First-principles data

Task: estimate the rev-vdW-DF2 result for CH3CH2CH on the (110) surface of molybdenum (remark: this method missed its lab check).
Answer: energy of formation from CH4(g) and H2(g) 1.27 eV

Task: estimate the r2SCAN+rVV10//rev-vdW-DF2 result for Al(CH3)2F(ads) on NiAl(110) with Al/Ni termination (remark: the same calculation in rev-vdW-DF2 missed its lab check).
Answer: surface binding energy of the adsorbate, Eb (negative if bound) -1.47 eV and formation energy referenced to solid Al and gas-phase CH4, HF and H2 -1.47 eV

Q: What does DFT-PBEsol give for TiN(001)/m-ZrO2(010)/TiN(001) stack with 5.5 excess O nm⁻² and an interstitial O (2.4 angstrom beneath interface no. 1 within the electrode, 9.2×10¹³ per square centimetre) (remark: one site in one model; the defect moves or rebonds away from this site)?
A: The oxygen Bader charge is -1.33 e.

Q: What does DFT-PBEsol give for tetragonal (P42/nmc) Hf0.5Zr0.5O2 with Mg on 6.25% of the cation sites and compensating vacancies on 3.12% of the O sites (clamped to the polar phase's (001) plane at 0% biaxial strain, in its own lowest orientation, one quasi-random Hf15Zr15Mg2O62 cell) (remark: not checked against measurements; the tetragonal cell is distorted, and is tetragonal only on average)?
A: The mean optical dielectric constant is 5.18.

Task: estimate the DFT-r2SCAN result for polar orthorhombic (Pca21) HfO2 with Al on 3.12% of the cation sites, Gd on 3.12% of the cation sites and compensating vacancies on 1.56% of the O sites (stress-free, one quasi-random Hf30AlGdO63 cell, uniform polarization reversal with the polar and spacer layers swapping roles) (remark: not checked against measurements; another path to the same state is lower).
Answer: ΔEsw (switching barrier) 58.5 meV per formula unit

Q: What does HSE06 on r2SCAN geometries give for an O atom (bonded to 1 In, 1 Ga and 1 Zn at 1.82 to 2.18 Å) in amorphous InGaZnO4 of low density (5.53 g/cm³) (defect-free, quenched sample 8) (remark: such values missed their lab check; a learned potential made the glass)?
A: The NQCC C_Q for ¹⁷O is 4.65 MHz.

Task: estimate the r2SCAN+rVV10 result for t-ZrO2:Mg (P42/nmc) with 3.12% Mg on the cation sublattice and 1.56% charge-compensating V_O on the O sublattice (epitaxial constraint: polar phase (111), biaxial strain 0%, orientation of lowest energy for this phase, 1 SQS, Zr31MgO63) (remark: this method missed its lab check).
Answer: orientationally averaged static dielectric constant, clamped cell 46.3, static relative permittivity perpendicular to the film plane, strain held fixed, 4-fold axis inclined about 55° to the normal 45.5, lowest principal static dielectric constant at constant strain 19.1, second-largest principal static permittivity at constant strain 58.9 and greatest principal value of the static relative permittivity tensor at zero strain change 60.9

Task: estimate the DFT-r2SCAN result for D022 NbGa3 (structure optimized with r2SCAN).
Answer: ballistic conductance per unit area across the (001) plane 0.147 ×10¹⁵ S/m², ballistic conductance per unit area across the (100) plane 0.127 ×10¹⁵ S/m², ballistic conductance per unit area across the (110) plane 0.126 ×10¹⁵ S/m², ballistic conductance per unit area across the (101) plane 0.136 ×10¹⁵ S/m² and ballistic conductance per unit area across the (111) plane 0.131 ×10¹⁵ S/m²